Computed values

MACE-MPA-0 (machine-learned potential) predicts that RuWN2 (space group No. 123) has an E_f of 0.34 eV/atom.

SevenNet-l3i5 (machine-learned potential) predicts that ScGaN2 (space group No. 227) has a relative energy E_rel (reference: P4/mmm ordering) of -21.55 meV/atom.